DFT results

bixbyite In$_{2}$O$_{3}$ in Ia$\bar{3}$, indium monovacancy next to hafnium at the indium position ($\mathrm{V_{In}}$–$\mathrm{Hf_{In}}$) by r2SCAN meta-GGA → metastable charge-state transition level (0/−) referenced to the VBM 1.02 eV, metastable charge-state transition level (−/2−) referenced to the VBM 0.83 eV
LiSiB$_{6}$ in Cmce, (010) surface, Li termination above Si, from the bulk band edges by r2SCAN meta-GGA → ionization potential 5.9 eV
BaTa2O6 in P-31m, neutral Ba vacancy, Ba-rich by r2SCAN meta-GGA → formation energy without structural relaxation 12.67 eV
zinc-blende CdS in F-43m, (100) surface, ending in half a plane of Cd over S, from the bulk band edges by r2SCAN meta-GGA → ionization potential 5.8 eV; vs measured: CdS (phase not stated): ionisation energy = 7.26 eV (photothreshold)